Within DD-RSH-CAM with spin-orbit coupling, N2 Sr1 Zn2 [P-3m1] is found to have a calculated difference between the lowest direct and fundamental band gaps (E_dir − Eg) in DD-RSH-CAM of 0.00 eV. Ag1 Cs1 H2 [I-42d] was studied in DD-RSH-CAM with spin-orbit coupling, where its calculated difference between the lowest direct and fundamental band gaps (E_dir − Eg) in DD-RSH-CAM equals 0.08 eV.